First-principles data

Within r2SCAN, calcium aluminum silicide (CaAlSi) (P63/mmc, no. 194) is found to have a ratio of the second-greatest to the greatest of the three principal plasma energies of 1.

calcium palladium germanide (Ca2PdGe3) (P6/mmm, no. 191) was studied in r2SCAN, where its ratio of the second-greatest to the greatest of the three principal plasma energies equals 0.75, its mean ε2 of the transitions between bands from 800 to 2500 nm equals 14.5, its mean absorption of a small sphere in water from 700 to 1350 nm equals 10.4 μm² per μm³ and its mean absorption of a small sphere in water from 400 to 700 nm equals 10.5 μm² per μm³.

Within r2SCAN, intermetallic Rb3Au7 (Cmmm, no. 65) is found to have a ratio of the second-greatest to the greatest of the three principal plasma energies of 0.60.

Y2PBr2 (R-3m, no. 166) was studied in r2SCAN+rVV10, where its ratio of the second-greatest to the greatest of the three principal plasma energies equals 1.

Within r2SCAN, intermetallic BaSrPt (F-43m, no. 216) is found to have a ratio of the second-greatest to the greatest of the three principal plasma energies of 1, a mean ε2 of the transitions between bands from 800 to 2500 nm of 29.7, a mean absorption of a small sphere in water from 700 to 1350 nm of 5.6 μm² per μm³ and a mean absorption of a small sphere in water from 400 to 700 nm of 35.2 μm² per μm³.

Within r2SCAN, barium zirconium selenide (BaZrSe2) (P4/mmm, no. 123) is found to have a ratio of the second-greatest to the greatest of the three principal plasma energies of 0.36, a mean ε2 of the transitions between bands from 800 to 2500 nm of 8.0, a mean absorption of a small sphere in water from 700 to 1350 nm of 8.6 μm² per μm³ and a mean absorption of a small sphere in water from 400 to 700 nm of 12.9 μm² per μm³.

Within r2SCAN, Li2Ag2Al (R-3m) is found to have a ratio of the second-greatest to the greatest of the three principal plasma energies of 1.

Within r2SCAN+rVV10, BaAc2Te3S3 (Pmmn, no. 59) is found to have a ratio of the second-greatest to the greatest of the three principal plasma energies of 0.98.

intermetallic LiPdAl2 (Fm-3m, no. 225) was studied in r2SCAN, where its ratio of the second-greatest to the greatest of the three principal plasma energies equals 1.

intermetallic K2SnBi (P4/mmm, no. 123) was studied in r2SCAN+rVV10, where its ratio of the second-greatest to the greatest of the three principal plasma energies equals 1.

Within r2SCAN, PtAu3Al8 (Pm-3m) is found to have a ratio of the second-greatest to the greatest of the three principal plasma energies of 1.

Sr2C6P (P-3m1, no. 164) was studied in r2SCAN+rVV10, where its ratio of the second-greatest to the greatest of the three principal plasma energies equals 1.

Within r2SCAN, aluminum zirconium nitride (Al5Zr19N24) (P3m1, no. 156) is found to have a ratio of the second-greatest to the greatest of the three principal plasma energies of 1.

lithium magnesium palladium germanide (Li3MgPd2Ge2) (R-3m, no. 166) was studied in r2SCAN, where its ratio of the second-greatest to the greatest of the three principal plasma energies equals 1.

lithium copper silicide (Li15Cu8Si8) (F-43m, no. 216) was studied in r2SCAN, where its ratio of the second-greatest to the greatest of the three principal plasma energies equals 1.

Within r2SCAN, intermetallic Li2In3 (I41/amd, no. 141) is found to have a ratio of the second-greatest to the greatest of the three principal plasma energies of 1.